First-principles data

| Formula | System | Method | Bond length d(Cl-Al) [angstrom] | Height relative to the topmost heavy atom of the surface before adsorption [angstrom] |
|---|---|---|---|---|
| bare Ge(100), with buckled dimers (p(2×2)) | Cl atom (bonded to Al; one of 2 alike) of intact adsorbed AlCl3, coverage 0.78 per nm² | r2SCAN+rVV10 | 2.10 | 3.5 |